Simulation summary

Compound & Space group & System & Theory & Remark & Result \\
\hline
SnZr2S3Se3 & P3m1 & - & rVV10 & - & computed direct gap E_g,dir 1.129 eV \\
antifluorite K₂S & - & - & PBEsol & - & softest optical mode frequency at q = 0 (negative if unstable) 126.9 1/cm; κ_l,avg (300 K) 3.712 W/m·K; average κ_L at 300 K (isotopically pure) 3.738 W/m·K \\
Sc2AuIn & P4/mmm & - & r2SCAN & doubtful & average electron speed at the Fermi level 3.827 10⁵ m/s \\
ZnAlAsS & R3m, no. 160 & +1% (10-10) biaxial strain & PBEsol & doubtful & average ε_∞ 7.785; polarization-averaged long-wavelength refractive index 2.790 \\
Hg₄MgZnSeTe₅ & Cm, no. 8 & - & PBEsol & - & bulk elastic modulus 43 GPa \\
Bi2AsS & R-3m & - & RPA@r2SCAN & doubtful: it includes the strain energy of another functional's geometry & formation energy -0.08 eV/atom \\
ZnGeSe₃ & R-3, no. 148 & - & r2SCAN+rVV10 & - & computed band-gap energy 0.22 eV \\
GePtS2Se2 & Imm2 & on the lattice of SnPtS2Se2 & r2SCAN & - & computed direct gap E_g,dir 0.663 eV \\